First-principles data

compound	space group	case	method	computed band gap [eV]
hexagonal W3S2Se4	P-6m2	-	DFT-HSE06	1.10
monoclinic Sn2Ga2In3	C2/m	(1 0 0)-oriented surface, 10.2-Å-thick slab	DFT-r2SCAN	0.00